| Crystal | Space group | Case | Method | Remark | Result | measured |
|---|---|---|---|---|---|---|
| CuAlSeTe | Cc | (010) surface, 8.2 Å film | WC | - | electron affinity 3.60 eV | - |
| MoSi2-type Au₂Al(101) | I4/mmm, No. 139 | d_slab = 15.6 Å | r2SCAN+SOC | - | surface formation energy 1.28 J/m² | - |
| YSc₂N₃(100) | P4/nmm, No. 129 | d_slab = 9.8 Å | HSE | - | VBM depth below vacuum 3.57 eV | - |
| Ir₂Sn | Pnma, No. 62 | - | r²SCAN | - | ΔE_f 0.03 eV atom⁻¹ | - |
| LaO3 | Cmcm | - | DFT-LDA | doubtful: it includes the strain energy of another functional's geometry | ΔE_f -2.48 eV atom⁻¹ | - |
| BaMg₅Pt₂(010) | Immm, No. 71 | d_slab = 12.2 Å | r²SCAN | - | WF 3.14 eV | - |
| In₃P₂As | Pmm2, No. 25 | neutral antisite indium on the arsenic sublattice, 24-atom cell, μ_i = μ_i(pure element) | DFT-LDA | doubtful: it includes the strain energy of another functional's geometry | formation enthalpy 1.91 eV | - |
| Ti₄AlSiC₂ | P6̄m2, No. 187 | hafnium dopant on a titanium site (site 1 of 2), on 1 of 16 sublattice sites | GGA-PBEsol | - | density of electronic states g(E) within roughly 0.4 eV on either side of the Fermi level 0.391 states/eV per atom | - |
| 9R Cu(101̄1) | - | d_slab = 10.8 Å | r2SCAN+D3(BJ) | - | surface formation energy 2.20 J/m² | Cu (Fm-3m): mean surface energy = 1.73 J/m² (at high temperature, in vacuum or inert gas, zero creep) |
| ordered In₀.₂₅Al₀.₇₅As₀.₂₅Sb₀.₇₅ | Amm2, No. 38 | - | rMS-RPBEl | - | calculated largest gap near E_F 0.577 eV; calculated gap between the highest occupied and lowest unoccupied levels 0.577 eV | - |
| Mg4Zn4Te3Se5 | P1 | - | r²SCAN | - | average electron effective mass 0.17 m0 | - |
| La3In2Ga | P-3m1 | (10-10) surface, 18.8 Å film | r²SCAN | - | mean distance to the closest neighbouring atom 3.253 Å; slab thickness d between the centres of the outermost atoms 17.16 Å; minimum nearest-neighbour distance 3.155 Å | - |
| TaWS₃Se | Cm, No. 8 | 2D form, 1-layer-thick film | HSEsol | - | density of electronic states g(E) within roughly 0.2 eV on either side of the Fermi level 0.308 states/eV per atom | - |
| 9R Li(0001) | - | d_slab = 5.0 Å | HSE | - | density of electronic states g(E) within roughly 0.2 eV on either side of the Fermi level 0.448 states/eV per atom | - |
| tavorite-type LiFeSO₄F | - | - | GGA-PBEsol | - | highest spin moment of any atom 3.439 μB | - |
| CsTlO2 | R-3m | (11-20) surface, 5.3 Å film | HSE | - | surface formation energy 0.18 J/m² | - |
| Nb₁₀Ga₆C | P3̄1m, No. 162 | - | GGA-PBEsol | - | density of electronic states g(E) within roughly 0.4 eV on either side of the Fermi level 0.578 states/eV per atom | - |
| SrSn₂Te₃ | Pmc2₁, No. 26 | indium dopant on a tin site (6-fold site), on 1 of 8 sublattice sites | PET-OMat-S (machine-learned potential) | - | substitutional energy 0.04 eV | - |
| PdRhSe₃ | R3̄, No. 148 | neutral helium at an interstitial site, 30-atom host supercell | r²SCAN | - | max. displacement of host atoms 0.074 Å | - |
| Ba3Ga4Si2 | C2/m | - | PET-OMat-S (machine-learned potential) | without LO-TO splitting | highest optical phonon frequency at Γ 295 1/cm | - |
| FeGe₂ | I4/mcm, No. 140 | rhenium dopant on a germanium site, on 1 of 16 sublattice sites | HSE | doubtful: it includes the strain energy of another functional's geometry | substitutional energy 1.47 eV | - |
| SrSiAs₂(110) | I4̄2d, No. 122 | d_slab = 5.0 Å | GW (G₀W₀@r2SCAN) | - | calculated lowest direct bandgap 2.821 eV | - |
| ScAlSe₃ | Cmc2₁, No. 36 | - | HSE06+D3 | - | calculated electronic band gap 1.84 eV | - |
| SrCa₅Zn₆(100) | Cmmm, No. 65 | d_slab = 7.8 Å | r2SCAN+SOC | - | density of electronic states g(E) within roughly 0.2 eV on either side of the Fermi level 0.814 states/eV per atom | - |
| NbMoN(112̄0) | P3m1, No. 156 | d_slab = 4.6 Å | r²SCAN | - | WF 3.64 eV | - |
| Cd4GeSiO8 | P2/m | neutral Ge interstitial, 28-atom cell, from the pure elements | MACE-MPA-0 (machine-learned potential) | - | formation enthalpy 3.92 eV | - |
| Mg₃ZnN | Pm3̄m, No. 221 | - | DFT-LDA | - | V/N 14.7 Å3/atom | - |
| Sc₂Te₃(010) | Immm, No. 71 | d_slab = 14.4 Å | vdW-DF-cx | - | calculated electronic band gap 0.47 eV | - |
| ordered CdSe₀.₂₅Te₀.₇₅ | P4̄m2, No. 115 | neutral vacant tellurium site (site 2 of 2), 32-atom cell, μ_i = μ_i(pure element) | GGA-PBEsol | - | formation enthalpy 2.56 eV | - |
| CaRu2As2 | I4/mmm | (100) surface, 6.2 Å film | GGA-PBEsol | - | density of electronic states g(E) within roughly 0.2 eV on either side of the Fermi level 0.728 states/eV per atom | - |
| Mg2Ga2Al3 | C2/m | - | r²SCAN | - | density of electronic states g(E) within roughly 0.2 eV on either side of the Fermi level 0.264 states/eV per atom | - |
| Pt₃In | P6₃/mmc, No. 194 | neutral vacant indium site, 24-atom host supercell | r²SCAN | - | density of electronic states g(E) within roughly 0.4 eV on either side of the Fermi level 0.830 states/eV per atom | - |